Compound	Symmetry	Case	Functional	Volume per atom [Å^3/atom]
Ti6CN5	P2/m	+2.4% biaxial strain in the (001) plane	DFT (PBEsol)	9.7